DFT results

| Compound | Space group | System | Method | Result |
|---|---|---|---|---|
| Ba$_3$BO$_7$P | P6$_3$mc, #186 | - | DD-r2SCANH with spin-orbit coupling | DD-r2SCANH minimum direct gap minus fundamental gap 0.00 eV |
| CrInO$_3$ | R$\bar{3}$, #148 | double counting: following, kelvin: 600 | PBEsol+DMFT at 600 K, paramagnetic | DMFT spectral gap in the paramagnetic state 2.8 eV; largest long-time local moment (z component, paramagnetic DMFT) 2.9 μ_B; maximum DMFT instantaneous local moment √⟨m_z²⟩ 3.07 μ_B |
| Rb$_3$GeS$_3$ | C2/m, #12 | - | r2SCAN+rVV10 | ρ$_{calc}$ 2.94 g/cm^3; formation energy ΔE$_{cp}$ relative to the most competing phases 148 meV atom⁻¹; cohesive energy 3.34 eV atom⁻¹ |
| Bi$_3$CsSe$_5$ | Pnma, #62 | - | r2SCAN+rVV10 | total magnetic moment per atom 0.00 Bohr magnetons per atom |
| Rb4Sb2O5 | C2/m | - | r2SCAN | volume per atom 23.9 Å^3/atom |
| Pd2AsI2 | R3m | - | r2SCAN+rVV10 | ΔE$_f$ -0.27 eV atom⁻¹ |
| Ag$_3$CuMg$_5$Dy | P4mm, #99 | - | PBEsol, Reuss's bound at 300 K | B$_R$ (300 K, PBEsol) 52.6 GPa |
| Hg3GaOF7 | P3m1 | - | the Bethe-Salpeter equation (on r2SCAN's bands) | lowest singlet exciton binding energy from the Bethe–Salpeter equation 0.917 eV; E(first bright exciton) − E(S$_1$) 0.000 meV; total oscillator strength per unit volume of the lowest-energy bright exciton 0.44 per nm³; lowest bright exciton oscillator strength for optimally polarised light 0.7 per nm³; energy of the lowest singlet exciton relative to the lowest triplet 359.6 meV |
| BiSbI2 | C2/m | - | HSE06 | calculated smallest direct band-gap energy E$_g$,dir 1.29 eV |
| Au$_3$Ca$_2$Sb | Pmm2, #25 | - | r2SCAN | ΔE$_f$ -0.79 eV atom⁻¹ |
| Cs3NbS4 | I-43m | - | HSE06 | calculated VBM–CBM gap 3.38 eV |
| beta-In$_2$CdSe$_4$ | I$\bar{4}$, #82 | - | r2SCAN+rVV10 | frequency of the lowest Γ-point optical mode 58 cm⁻¹; maximum zone-center phonon frequency with LO-TO splitting 232 cm⁻¹ |
| TaKOBr$_4$ | C2, #5 | - | HSE06+D3 | calculated VBM–CBM gap 3.27 eV |
| Li$_2$Si$_4$O$_9$ | P4$_2$, #77 | - | r2SCAN+rVV10 | ρ$_{calc}$ 2.42 g/cm^3; cohesive energy 6.10 eV atom⁻¹ |
| Mo$_2$NaS$_4$ | P2/c, #13 | - | r2SCAN | volume per atom 18.5 Å^3/atom |
| In$_2$AgTe$_3$I | P1, #1 | - | r2SCAN+rVV10 | ΔE$_f$ -0.37 eV atom⁻¹ |